[RPBE//rev-vdW-DF2] H-transfer step from adsorbed NHN to the Rh(100) surface, NHN* → N₂* + H* (remark: not checked against measurements): reaction energy (each species adsorbed separately) = -0.29 eV
[r²SCAN+rVV10] β-Si₃N₄(0001) covered with NH₂ (6.0 nm⁻²) and NH (6.0 nm⁻²), band of the antisymmetric N-H stretch of hydrogen-bonded NH2 bonded to Si (one mode per cell) at the reacting site after the step N-H* + RuCp2 → N-Ru(C5H5)* + CpH, 1.5 nm² cell (remark: not checked against measurements; the product may have lower forms): infrared intensity (per cell, field normal to the surface) = 18 km/mol
[PBEsol on r²SCAN geometries] amorphous SiO₂ grafted with 4.1 Si-CH₃ per nm², one impact of a neutral 35 eV Ar atom, incident along the normal, on a line that passes 0.98 Å from H 1.2 Å above the top and 1.54 Å from H 1.4 Å above the top, slab at 0 K, at the moment of the greatest force on the projectile (remark: not checked against measurements; one trajectory, not a mean; a learned potential made the glass): potential energy (relative to the slab at rest and the projectile far away) = 10.27 eV
[DFT (r2SCAN)] OsAl (Pm-3m), interstitial P, under 1 bar each of PH3 and H2, if no compound forms (remark: not checked against measurements): log10 of the solubility in P atoms per host atom (100 °C) = -48.9, log10 of the solubility in P atoms per host atom (400 °C) = -26.9, log10 of the solubility in P atoms per host atom (800 °C) = -16.6